Computed values

We ran r2SCAN+rVV10 on the coincidence interface of Al-terminated θ-CuAl2(001) with Ti(0001) (heterointerface cell of 3:15 surface cells at 15°, Ti lattice strained to fit by 0.1% and -3.6%) (remark: the same calculation in r2SCAN missed its lab check; an idealized interface; the partner is strained, as a thick film wouldn't be; the partner has distorted; the interface was relaxed in a higher electronic state; its electronic or magnetic state is unsure) and found that its work of separation (each face keeping its interfacial atoms) is 3.67 J/m².
When the reaction Cu(acac)2* → Cu vacancy + Cu(acac)2(g) at a top Cu atom (originally bonded to 4 Cl) on CuCl2(001) (1.67 nm² cell) is calculated with RPBE//r2SCAN+rVV10 (remark: not checked against measurements; a lower magnetic state may exist; a state is an ion pair, not a neutral adsorbed molecule; a state may be metastable; an electron also moves, which the equation doesn't show; its electronic state is in doubt), the desorption energy of the etch product is -0.03 eV.
When the F-vacancy pair (F_C–V_Si) in 4H-SiC (on the hexagonal site of Si and the quasi-cubic site of C, magnetic moment 1 μB at charge -2 and 0 μB at charge -3, metastable configuration at charge -3) is calculated with r2SCAN, the mass-weighted displacement ΔQ between the charge states (-2/-3) is 0.86 amu^½ Å and the largest displacement of an atom between the charge states (-2/-3) is 0.09 Å.
We ran transition-state theory on optB88-vdW//r2SCAN+rVV10 on tricarbonyl(1,3-cyclohexadiene)ruthenium adsorbed on a full inhibitor layer of butylphosphonic acid (bound by BuPO3H2 + OH* → PC4H10O3* + H2O; 3.4 per nm²), less one molecule per cell, on OH-terminated amorphous SiO2 (4.1 OH nm⁻²) (1.45 nm² surface unit cell, gas-phase pressure of 10 Pa) (remark: not checked against measurements; one patch of a glass that a learned potential made; the slab has a lower form; with estimated vibrations) and found that its log10 of the equilibrium fractional coverage by the intact molecule, ignoring reactions (250 °C) is -4.3.